Task: estimate the HSE06 on r2SCAN geometries result for an O atom (bonded to 1 In, 1 Ga and 1 Zn; 2.93 Å from the defect) at an O vacancy holding one H (charge -1; as H on metal; the missing O was bonded to 2 In and 1 Zn; nearest metals In at 1.8 Å, In at 1.9 Å, Zn at 2.2 Å, Ga at 3.3 Å and Zn at 3.5 Å) in amorphous InGaZnO4 (cooled at 3 K/ps) (remark: such values missed their lab check; a learned potential made the glass; it may ionize in a larger cell; metals trap two of the electrons, and in HSE06 such forms are almost never as stable as charge +1).
Answer: quadrupole coupling C_Q of ¹⁷O 5.87 MHz

Task: estimate the HSE06 on r2SCAN geometries result for an O atom (bonded to 1 In, 1 Ga and 1 Zn; 2.68 Å from the defect) at an O vacancy holding two H (charge +2; as one H on metal and a hydroxyl; the missing O was bonded to 1 In, 1 Ga and 1 Zn; nearest metals Ga at 1.7 Å, In at 2.3 Å, Zn at 2.4 Å, In at 3.3 Å and Zn at 3.4 Å) in In-Ga-Zn oxide (amorphous, 2:1:2 metal atomic ratio) (remark: such values missed their lab check; a learned potential made the glass).
Answer: quadrupole coupling C_Q of ¹⁷O 5.85 MHz

Task: estimate the LAK on r2SCAN geometries result for an O atom (bonded to 2 In and 2 Ga; 3.48 Å from the defect) at interstitial H (charge -1; as a hydroxyl; nearest metals Ga at 2.2 Å, Ga at 2.3 Å, Ga at 2.3 Å, Ga at 2.6 Å and Ga at 2.7 Å) in amorphous In-Ga oxide (In:Ga = 1:5) (remark: such values missed their lab check; a learned potential made the glass; metals trap two of the electrons, and in HSE06 such forms are almost never as stable as charge +1; includes a lasting rearrangement of the glass).
Answer: quadrupole coupling C_Q of ¹⁷O 1.25 MHz

Task: estimate the LAK on r2SCAN geometries result for an O atom (bonded to 3 In and 1 Ga; 3.34 Å from the defect) at interstitial H (charge +1; as a hydroxyl; nearest metals In at 2.6 Å, In at 2.6 Å, In at 3.0 Å, In at 3.4 Å and In at 3.4 Å) in amorphous indium gallium oxide with an atomic In:Ga ratio of 1:1 (remark: such values missed their lab check; a learned potential made the glass; the sign means little, as η is near 1).
Answer: quadrupole coupling C_Q of ¹⁷O 2.33 MHz

Q: What does LAK on r2SCAN geometries give for an O atom (bonded to 4 Zn; 3.13 Å from the defect) at an O vacancy with one H 4.1 Å away (charge -1; as H on metal; the missing O was bonded to 1 In and 3 Zn; the metals nearest to the vacant site are In at 1.4 Å, Zn at 1.8 Å, Zn at 2.1 Å, Zn at 2.7 Å and Zn at 3.3 Å) in amorphous indium zinc oxide with an atomic In:Zn ratio of 1:3 (remark: such values missed their lab check; a learned potential made the glass; it may ionize in a larger cell; metals trap two of the electrons, and in HSE06 such forms are almost never as stable as charge +1)?
A: The quadrupole coupling C_Q of ¹⁷O is -2.14 MHz.

Task: estimate the LAK on r2SCAN geometries result for an O atom (bonded to 1 In, 1 Ga and 2 Zn; 2.92 Å from the defect) at an O vacancy (charge 0; the missing O was bonded to 2 In and 2 Zn; nearest metals In at 1.8 Å, In at 1.9 Å, Zn at 2.0 Å, Zn at 2.6 Å and Ga at 3.7 Å) in In-Ga-Zn oxide (amorphous, 5:1:6 metal atomic ratio) (remark: such values missed their lab check; a learned potential made the glass).
Answer: quadrupole coupling C_Q of ¹⁷O -3.32 MHz

Q: What does HSE06 on r2SCAN geometries give for an O atom (bonded to 3 In and 1 Zn; 3.05 Å from the defect) at an O vacancy holding one H (charge -1; as H on metal; the missing O was bonded to 4 In; nearest metals In at 2.0 Å, In at 2.2 Å, In at 2.3 Å, In at 2.6 Å and Zn at 3.5 Å) in amorphous indium zinc oxide with an atomic In:Zn ratio of 2:1 (remark: such values missed their lab check; a learned potential made the glass; it may ionize in a larger cell; metals trap two of the electrons, and in HSE06 such forms are almost never as stable as charge +1; the sign means little, as η is near 1)?
A: The quadrupole coupling C_Q of ¹⁷O is 1.77 MHz.

Q: What does HSE06 on r2SCAN geometries give for an O atom (bonded to 3 Ga; 3.65 Å from the defect) at an O vacancy (charge +2; the missing O was bonded to 2 Ga and 1 Zn; nearest metals Ga at 1.6 Å, Ga at 2.4 Å, Zn at 2.7 Å, Ga at 3.0 Å and Ga at 3.5 Å) in In-Ga-Zn oxide (amorphous, 1:4:1 metal atomic ratio) (remark: such values missed their lab check; a learned potential made the glass; includes a lasting rearrangement of the glass)?
A: The quadrupole coupling C_Q of ¹⁷O is 5.76 MHz.

Q: What does DFT (r2SCAN) give for an O atom (bonded to 1 In, 1 Ga and 2 Zn; 3.66 Å from the defect) at interstitial H (charge -1; as a hydroxyl; nearest metals Zn at 2.5 Å, Zn at 2.5 Å, Zn at 2.5 Å, Zn at 2.8 Å and Ga at 3.2 Å) in In-Ga-Zn oxide (amorphous, 1:1:4 metal atomic ratio) (remark: such values missed their lab check; a learned potential made the glass; it may ionize in a larger cell; metals trap two of the electrons, and in HSE06 such forms are almost never as stable as charge +1)?
A: The quadrupole coupling C_Q of ¹⁷O is 4.05 MHz and the field-gradient asymmetry η is 0.05.

Task: estimate the DFT (r2SCAN) result for an O atom (bonded to 1 In and 2 Ga; 3.40 Å from the defect) at an O vacancy with one H 3.7 Å away (charge -1; as H on metal; the missing O was bonded to 1 Ga and 3 Zn; the metals nearest to the vacant site are Ga at 1.3 Å, Ga at 1.7 Å, Zn at 2.3 Å, Zn at 3.3 Å and Zn at 3.4 Å) in In-Ga-Zn oxide (amorphous, 1:3:6 metal atomic ratio) (remark: such values missed their lab check; a learned potential made the glass; metals trap two of the electrons, and in HSE06 such forms are almost never as stable as charge +1).
Answer: quadrupole coupling C_Q of ¹⁷O 5.13 MHz and field-gradient asymmetry η 0.52

Q: What does HSE06 on r2SCAN geometries give for an O atom (bonded to 4 In; 3.68 Å from the defect) at interstitial H (charge +1; as a hydroxyl; nearest metals In at 2.8 Å, Zn at 2.8 Å, In at 2.9 Å, Ga at 3.4 Å and In at 3.7 Å) in In-Ga-Zn oxide (amorphous, 10:1:1 metal atomic ratio) (remark: such values missed their lab check; a learned potential made the glass; includes a lasting rearrangement of the glass)?
A: The quadrupole coupling C_Q of ¹⁷O is -2.57 MHz.

Q: What does LAK on r2SCAN geometries give for an O atom (neighbours Zn at 1.97 Å (which has 4 O), Zn at 2.00 Å (3 O), Zn at 2.06 Å (4 O), Zn at 2.16 Å (4 O); 1.76 Å from the defect) at an O vacancy holding one H (charge -1; as H on metal; the missing O was bonded to 1 Ga and 3 Zn; nearest metals Ga at 1.7 Å, Zn at 1.8 Å, Zn at 2.3 Å, Zn at 2.6 Å and Zn at 3.1 Å) in amorphous gallium zinc oxide with an atomic Ga:Zn ratio of 1:5 (remark: such values missed their lab check; a learned potential made the glass; it may ionize in a larger cell; metals trap two of the electrons, and in HSE06 such forms are almost never as stable as charge +1; the sign means little, as η is near 1)?
A: The quadrupole coupling C_Q of ¹⁷O is 1.43 MHz and the field-gradient asymmetry η is 0.94.

Task: estimate the LAK on r2SCAN geometries result for an O atom (bonded to 2 Ga and 1 Zn; 3.83 Å from the defect) at interstitial H (charge -1; as a hydroxyl; nearest metals Zn at 2.5 Å, Zn at 2.6 Å, Zn at 2.6 Å, Ga at 2.7 Å and In at 2.7 Å) in amorphous In-Ga-Zn oxide (In:Ga:Zn = 2:1:3) (remark: such values missed their lab check; a learned potential made the glass; it may ionize in a larger cell; metals trap two of the electrons, and in HSE06 such forms are almost never as stable as charge +1).
Answer: quadrupole coupling C_Q of ¹⁷O 3.50 MHz

Task: estimate the LAK on r2SCAN geometries result for an O atom (bonded to 1 In, 2 Ga and 1 Zn; 3.50 Å from the defect) at interstitial H (charge -1; as a hydroxyl; nearest metals In at 2.4 Å, Ga at 2.5 Å, In at 2.8 Å, In at 2.8 Å and In at 3.2 Å) in amorphous In-Ga-Zn oxide (In:Ga:Zn = 2:1:1) (remark: such values missed their lab check; a learned potential made the glass; it may ionize in a larger cell; metals trap two of the electrons, and in HSE06 such forms are almost never as stable as charge +1; includes a lasting rearrangement of the glass).
Answer: quadrupole coupling C_Q of ¹⁷O 2.15 MHz

Task: estimate the DFT (r2SCAN) result for an O atom (bonded to 2 In and 2 Zn; 3.38 Å from the defect) at an O vacancy holding one H (charge +1; as H on metal; the missing O was bonded to 3 Zn; nearest metals Zn at 1.7 Å, Zn at 1.8 Å, Zn at 2.7 Å, Zn at 2.9 Å and Zn at 3.2 Å) in amorphous indium zinc oxide with an atomic In:Zn ratio of 1:2 (remark: such values missed their lab check; a learned potential made the glass).
Answer: quadrupole coupling C_Q of ¹⁷O -2.56 MHz and field-gradient asymmetry η 0.64

Task: estimate the LAK on r2SCAN geometries result for an O atom (of a hydroxyl; neighbours Ga at 1.98 Å (which has 5 O), Zn at 1.98 Å (4 O), Zn at 2.00 Å (4 O); H at 1.019 Å; 1.02 Å from the defect) at interstitial H (charge +1; as a hydroxyl; nearest metals Zn at 2.3 Å, Ga at 2.3 Å, Zn at 2.4 Å, Ga at 2.6 Å and Ga at 2.6 Å) in amorphous gallium zinc oxide with an atomic Ga:Zn ratio of 1:1 (remark: such values missed their lab check; a learned potential made the glass).
Answer: quadrupole coupling C_Q of ¹⁷O -3.17 MHz and field-gradient asymmetry η 0.17

Q: What does DFT (r2SCAN) give for an O atom (bonded to 3 In and 1 Zn; 3.85 Å from the defect) at interstitial H (charge -1; as a hydroxyl; nearest metals In at 2.6 Å, In at 2.7 Å, In at 2.7 Å, In at 3.0 Å and In at 3.1 Å) in amorphous indium zinc oxide with an atomic In:Zn ratio of 5:1 (remark: such values missed their lab check; a learned potential made the glass; it may ionize in a larger cell; metals trap two of the electrons, and in HSE06 such forms are almost never as stable as charge +1; includes a lasting rearrangement of the glass)?
A: The quadrupole coupling C_Q of ¹⁷O is -3.12 MHz and the field-gradient asymmetry η is 0.74.

Task: estimate the LAK on r2SCAN geometries result for an O atom (bonded to 1 In and 2 Ga; 3.19 Å from the defect) at an O vacancy holding two H (charge 0; as two H on metals; the missing O was bonded to 3 Ga; nearest metals Ga at 1.9 Å, Ga at 2.3 Å, Ga at 2.7 Å, Ga at 3.0 Å and Ga at 3.3 Å) in amorphous In-Ga oxide (In:Ga = 1:2) (remark: such values missed their lab check; a learned potential made the glass; includes a lasting rearrangement of the glass).
Answer: quadrupole coupling C_Q of ¹⁷O 5.61 MHz

Task: estimate the HSE06 on r2SCAN geometries result for an O atom (bonded to 2 In, 1 Ga and 1 Zn; 3.09 Å from the defect) at interstitial H (charge -1; as a hydroxyl; nearest metals Zn at 2.6 Å, In at 2.9 Å, In at 2.9 Å, Ga at 3.0 Å and In at 3.1 Å) in In-Ga-Zn oxide (amorphous, 3:1:1 metal atomic ratio) (remark: such values missed their lab check; a learned potential made the glass; it may ionize in a larger cell; metals trap two of the electrons, and in HSE06 such forms are almost never as stable as charge +1).
Answer: quadrupole coupling C_Q of ¹⁷O 3.08 MHz

Q: What does DFT (r2SCAN) give for an O atom (bonded to 3 In; 2.56 Å from the defect) at interstitial H (charge +1; as a hydroxyl; nearest metals In at 2.7 Å, In at 2.7 Å, In at 2.8 Å, In at 2.9 Å and In at 3.0 Å) in amorphous indium gallium oxide with an atomic In:Ga ratio of 3:1 (remark: such values missed their lab check; a learned potential made the glass; includes a lasting rearrangement of the glass)?
A: The quadrupole coupling C_Q of ¹⁷O is 4.17 MHz and the field-gradient asymmetry η is 0.20.

Q: What does DFT (r2SCAN) give for an O atom (bonded to 1 In, 1 Ga and 1 Zn; 2.68 Å from the defect) at an O vacancy (charge +2; the missing O was bonded to 1 In, 1 Ga and 1 Zn; nearest metals In at 2.1 Å, Zn at 2.3 Å, Ga at 2.6 Å, Ga at 3.7 Å and Ga at 3.9 Å) in In-Ga-Zn oxide (amorphous, 1:2:1 metal atomic ratio) (remark: such values missed their lab check; a learned potential made the glass)?
A: The quadrupole coupling C_Q of ¹⁷O is 5.24 MHz and the field-gradient asymmetry η is 0.64.

Q: What does DFT (r2SCAN) give for an O atom (bonded to 3 In and 1 Zn; 2.76 Å from the defect) at an O vacancy holding one H (charge -1; as H on metal; the missing O was bonded to 1 In, 1 Ga and 2 Zn; nearest metals Ga at 2.0 Å, Zn at 2.1 Å, Zn at 2.1 Å, In at 2.5 Å and Ga at 3.3 Å) in In-Ga-Zn oxide (amorphous, 3:1:2 metal atomic ratio) (remark: such values missed their lab check; a learned potential made the glass; it may ionize in a larger cell; metals trap two of the electrons, and in HSE06 such forms are almost never as stable as charge +1)?
A: The quadrupole coupling C_Q of ¹⁷O is -2.33 MHz and the field-gradient asymmetry η is 0.67.

Task: estimate the HSE06 on r2SCAN geometries result for an O atom (bonded to 1 In, 1 Ga and 2 Zn; 2.79 Å from the defect) at interstitial H (charge -1; as a hydroxyl; nearest metals Zn at 2.3 Å, In at 2.6 Å, Ga at 2.8 Å, In at 2.9 Å and Zn at 3.0 Å) in In-Ga-Zn oxide (amorphous, 5:1:3 metal atomic ratio) (remark: such values missed their lab check; a learned potential made the glass; it may ionize in a larger cell; metals trap two of the electrons, and in HSE06 such forms are almost never as stable as charge +1).
Answer: quadrupole coupling C_Q of ¹⁷O -2.61 MHz

Task: estimate the LAK on r2SCAN geometries result for an O atom (bonded to 4 Ga; 3.53 Å from the defect) at an O vacancy holding one H (charge +1; as H on metal; the missing O was bonded to 3 Ga; nearest metals Ga at 1.9 Å, Ga at 2.1 Å, Ga at 2.1 Å, Ga at 3.0 Å and Ga at 3.2 Å) in Ga2O3 with an amorphous structure (remark: such values missed their lab check; a learned potential made the glass; the sign means little, as η is near 1).
Answer: quadrupole coupling C_Q of ¹⁷O -2.13 MHz

Q: What does HSE06 on r2SCAN geometries give for an O atom (bonded to 2 In and 1 Ga; to 2 In and 2 Ga without the defect; 2.15 Å from the defect) at an O vacancy (charge +2; the missing O was bonded to 1 In and 2 Ga; nearest metals In at 2.2 Å, Ga at 2.4 Å, Ga at 3.2 Å, In at 3.7 Å and Ga at 3.8 Å) in In-Ga-Zn oxide (amorphous, 3:2:1 metal atomic ratio) (remark: such values missed their lab check; a learned potential made the glass)?
A: The quadrupole coupling C_Q of ¹⁷O is 3.71 MHz.

Task: estimate the DFT (r2SCAN) result for an O atom (bonded to 4 In; 3.34 Å from the defect) at interstitial H (charge -1; as H on metal; nearest metals Zn at 1.7 Å, In at 1.8 Å, Ga at 2.8 Å, In at 3.3 Å and In at 3.4 Å) in In-Ga-Zn oxide (amorphous, 4:1:1 metal atomic ratio) (remark: such values missed their lab check; a learned potential made the glass; usually not the lowest form at this charge).
Answer: quadrupole coupling C_Q of ¹⁷O -3.39 MHz and field-gradient asymmetry η 0.55

Task: estimate the LAK on r2SCAN geometries result for an O atom (bonded to 1 Ga and 2 Zn; 2.66 Å from the defect) at an O vacancy holding one H (charge +1; as H on metal; the missing O was bonded to 2 Ga and 2 Zn; nearest metals Zn at 1.7 Å, Ga at 1.9 Å, Ga at 2.3 Å, Zn at 2.4 Å and Ga at 3.4 Å) in In-Ga-Zn oxide (amorphous, 1:3:2 metal atomic ratio) (remark: such values missed their lab check; a learned potential made the glass).
Answer: quadrupole coupling C_Q of ¹⁷O -3.34 MHz

Q: What does LAK on r2SCAN geometries give for an O atom (bonded to 3 Ga; to 2 Ga and 1 Zn without the defect; 2.98 Å from the defect) at an O vacancy holding two H (charge +2; as one H on metal and a hydroxyl; the missing O was bonded to 2 Ga and 1 Zn; nearest metals Ga at 1.7 Å, Zn at 2.0 Å, Ga at 2.5 Å, Zn at 2.9 Å and Ga at 3.1 Å) in amorphous gallium zinc oxide with an atomic Ga:Zn ratio of 2:1 (remark: such values missed their lab check; a learned potential made the glass; includes a lasting rearrangement of the glass)?
A: The quadrupole coupling C_Q of ¹⁷O is 4.86 MHz.

Q: What does DFT (r2SCAN) give for an O atom (bonded to 4 Zn; 3.46 Å from the defect) at interstitial H (charge -1; as H on metal; nearest metals Zn at 1.7 Å, Zn at 1.7 Å, Zn at 1.9 Å, Zn at 3.1 Å and Zn at 3.2 Å) in amorphous indium zinc oxide with an atomic In:Zn ratio of 1:5 (remark: such values missed their lab check; a learned potential made the glass; usually not the lowest form at this charge; the sign means little, as η is near 1)?
A: The quadrupole coupling C_Q of ¹⁷O is -2.13 MHz and the field-gradient asymmetry η is 0.96.

Task: estimate the DFT (r2SCAN) result for an O atom (bonded to 1 In and 2 Ga; 2.69 Å from the defect) at an O vacancy holding two H (charge 0; as two H on metals; the missing O was bonded to 1 In, 2 Ga and 1 Zn; nearest metals Ga at 2.0 Å, Ga at 2.2 Å, In at 2.3 Å, Zn at 2.8 Å and Ga at 3.4 Å) in In-Ga-Zn oxide (amorphous, 2:3:1 metal atomic ratio) (remark: such values missed their lab check; a learned potential made the glass).
Answer: quadrupole coupling C_Q of ¹⁷O 5.04 MHz and field-gradient asymmetry η 0.47

Q: What does HSE06 on r2SCAN geometries give for an O atom (bonded to 3 In and 1 Ga; 3.32 Å from the defect) at an O vacancy with one H 2.6 Å away (charge -1; as H on metal; the missing O was bonded to 2 In and 1 Ga; the metals nearest to the vacant site are In at 1.4 Å, In at 1.9 Å, Ga at 2.2 Å, In at 3.4 Å and In at 3.4 Å) in amorphous indium gallium oxide with an atomic In:Ga ratio of 2:1 (remark: such values missed their lab check; a learned potential made the glass; metals trap two of the electrons, and in HSE06 such forms are almost never as stable as charge +1)?
A: The quadrupole coupling C_Q of ¹⁷O is -3.02 MHz.

Q: What does LAK on r2SCAN geometries give for an O atom (bonded to 3 In; to 4 In without the defect; 1.90 Å from the defect) at an O vacancy (charge 0; the missing O was bonded to 3 In; nearest metals In at 1.9 Å, In at 2.0 Å, In at 2.3 Å, In at 2.5 Å and In at 3.4 Å) in amorphous In2O3 (remark: such values missed their lab check; a learned potential made the glass; it may ionize in a larger cell; includes a lasting rearrangement of the glass)?
A: The quadrupole coupling C_Q of ¹⁷O is 4.51 MHz.